DFT results

Q: What does r2SCAN+U give for Y2CoFeO6 in C2/m?
A: The gap slope with pressure is -4.0 meV/GPa, the calculated gap slope with log volume is 0.74 eV, the log moment slope with log volume is 0.61 and the hydrostatic bulk modulus is 183 GPa.